Calculations on In$_{2}$GaAlP$_{4}$ (R3m) with B3LYP yield a calculated direct band gap of 2.029 eV.
With HSE06@PBE, we obtain for In$_{3}$AlGaAs$_{5}$ (Cm) (+0.5% axial strain in the [010] direction) a calculated direct band gap of 0.843 eV.
With PBE, we obtain for SrCu$_{2}$O$_{2}$ (I4$_{1}$/amd) ((001) in-plane biaxial strain of +1.6%, no out-of-plane cell relaxation) a frequency of the lowest Γ-point optical mode (negative values denote imaginary frequencies) of 52.77 cm^-1, an orientationally averaged electronic relative permittivity ε$_{r}$,∞ of 5.783 and a static refractive index n(0) averaged over directions of 2.405.
Calculations on SnSi$_{3}$ (P-4m2) with revTPSS yield a bulk modulus of 75 GPa.
With PBE, we obtain for Li8HfO6 (R-3) an electron effective mass m* of 1.57 m₀.
With PBE, we obtain for Ta$_{4}$CN (P31m) (remark: doubtful: it includes the strain energy of another functional's geometry) a formation energy per atom of -0.84 eV per atom.
Calculations on B2 RuAl (at 6 GPa) with PBE yield an electronic density of states near the Fermi level (within about 0.2 eV) of 0.787 states/eV per atom and a mean Fermi speed of 5.594 10⁵ m/s.
With optB88-vdW, we obtain for Fe$_{6}$PtNi (P4/mmm) (biaxially strained by +2% in the (001) plane) a total magnetic moment per atom of 2.12 Bohr magnetons per atom.
With PET-OMAD-S+D3(BJ) (machine-learned potential), we obtain for InGa4Sb5 (I-4m2) a C44 of 32.26 GPa, a ν$_{H}$ of 0.299, a Vickers hardness H$_{V}$ from an empirical formula of 3.613 GPa, a longitudinal wave speed c$_{L}$ in a polycrystal of 3.789 km/s, a transverse sound velocity v$_{t}$ of the polycrystalline aggregate of 2.028 km/s and an elastic-constant Debye temperature T$_{D}$ of 220.5 K.
With PET-MAD-S 1.6 (machine-learned potential), we obtain for Sc2GaN3 (P-3m1) (-2.4% uniaxial strain along [11-20], other dimensions held) a frequency of the lowest Γ-point optical mode (negative values denote imaginary frequencies) of 114.0 cm^-1.
Calculations on YNbO4 (Imm2) with LDA yield a calculated E$_{gap}$ of 3.78 eV. As measured, YNbO4 (C2/c) has a band gap of 4.1 eV.
Calculations on CdGeN2 (P-6m2) with LDA yield a calculated E$_{gap}$ of 0.00 eV.
Calculations on Al$_{2}$PAs (R3m) with PBE yield a direction-averaged hole mass m$_{h}$ (harmonic mean) of 0.304 m₀, a Voigt–Reuss–Hill shear modulus of 43.27 GPa, a Hill-averaged Young's modulus of 108.8 GPa, a C11 of 140.3 GPa and a C12 of 46.06 GPa.
With optB88-vdW, we obtain for Zn$_{2}$InAl$_{3}$O$_{8}$ (Cm) (biaxially strained by -4.5% in the (010) plane) a calculated direct band gap of 2.502 eV.
Calculations on a sheet of NdLaS6 with PBEsol yield a total magnetic moment per atom of 0.35 Bohr magnetons per atom.
With EAM (force field), we obtain for Ni$_{5}$Au$_{2}$ (C2/m) ((001) in-plane biaxial strain of -3%, no out-of-plane cell relaxation) an elastic strain energy of 25.06 meV atom⁻¹ and an average in-plane stress (tensile positive) of -11.81 GPa.